{"compound": "Sc₉Ti₂Ta₂C₁₁", "space_group": "P1̄, no. 2", "method": "r²SCAN", "calculated bandgap energy [eV]": 0.0}
{"compound": "K₂NaGaAs₂", "space_group": "Ibam, no. 72", "method": "HSE06+D3", "calculated bandgap energy [eV]": 2.0}
{"compound": "ReIrAl₃", "space_group": "P4/mmm, no. 123", "method": "r²SCAN", "calculated bandgap energy [eV]": 0.0}
{"compound": "Hf₃Zr₃Os₄Cd₃", "space_group": "I4mm, no. 107", "method": "r²SCAN", "calculated bandgap energy [eV]": 0.0}
{"compound": "YZr₂O₅Cl", "space_group": "P2₁/c, no. 14", "method": "PBEsol", "calculated bandgap energy [eV]": 3.8}
{"compound": "HoAgO2", "space_group": "R-3m", "method": "an optimally tuned hybrid", "remark": "4f levels left out", "calculated bandgap energy [eV]": 4.3}
{"compound": "TlBa₆Sr₆(O₂)₁₃", "space_group": "P1̄, no. 2", "method": "HSE06", "calculated bandgap energy [eV]": 2.3}
{"compound": "CsCdAl2P3", "space_group": "Ama2", "method": "HSE06", "calculated bandgap energy [eV]": 1.4}